First-principles data

Within DFT (LDA), HfGeO4 (hafnium germanate) (Pc, no. 7) (remark: doubtful) is found to have a hole effective mass (harmonic mean over directions) of 3.174 mₑ.
Within PET-OMAD-S (machine-learned potential), Pb4C3Ge (P-4m2, no. 115) (-1.5% biaxial strain in the (001) plane) is found to have an average volume per atom of 20.9 Å³ per atom.
TiSiCSn (P3m1, no. 156) was studied in DFT (PBEsol), where its net magnetization equals 0.00 μB/atom.
MgInAlO4 (R3m, no. 160) (+1.2% uniaxial strain along [0001]) was studied in DFT (PBEsol), where its average volume per atom equals 11.3 Å³ per atom.
CuAlTi2O6 (P4/mmm, no. 123) was studied in DFT (PBE), where its volumetric mass density equals 4.218 g/cc, its average distance from each atom to its closest neighbor equals 2.037 Å, its cell length a equals 3.833 Å, its cell parameter along the c axis equals 7.564 Å and its mean distance d_avg of the 20 nearest atoms from the Cu site equals 3.065 Å.
Cu3AsSe2S2 (Cmm2, no. 35) was studied in PET-MAD-S 1.6 (machine-learned potential) (remark: without LO-TO splitting), where its highest Γ-point phonon frequency equals 344 cm-1.
Within MACE-MPA-0 (machine-learned potential), Y3LuO6 (Cm, no. 8) is found to have a formation energy per atom of -3.67 eV per atom.
GeSi2N4 (P21/m) (+1% biaxial strain in the (001) plane) was studied in GFN1-xTB (tight binding), where its energy relative to the unstrained structure equals 2.165 meV atom⁻¹ and its mean biaxial stress (tension positive) equals 2.960 GPa.
SnGeO4 (P2/c, no. 13) was studied in PET-MAD-S 1.6 (machine-learned potential), where its average volume per atom equals 10.4 Å³ per atom.
La2YLuO6 (Pm, no. 6) (-3% uniaxial strain along [001]) was studied in DFT (PBE), where its cell length a equals 6.147 Å, its b equals 3.954 Å, its cell parameter along the c axis equals 6.262 Å, its volumetric mass density equals 6.974 g/cc, its average distance from each atom to its closest neighbor equals 2.253 Å and its shortest La nearest-neighbour distance equals 2.331 Å.
GaAl2Sb3 (Imm2, no. 44) was studied in AM05, where its calculated E_gap equals 0.77 eV.
A 2D slab of GeBiSbTe4 (+2.4% biaxial strain in its plane) was studied in hybrid DFT (HSE06), where its calculated E_gap equals 0.39 eV.
Within DFT (PBEsol), Na2PtH6 (Fm-3m) is found to have a static relative permittivity of 7.2.
PbCo3Mn4O12 (R-3, no. 148) was studied in PBE+U, where its cell length a equals 10.52 Å and its cell parameter along the c axis equals 6.468 Å.
AgAl4 (P-6m2, no. 187) (+1% biaxial strain in the (11-20) plane) was studied in DFT (PBEsol), where its strain perpendicular to the (11-20) plane equals -1.538 %.
Within PBE0@PBE, a 2D slab of WSSe (remark: doubtful) is found to have an E_vac − E_VBM of 5.62 eV.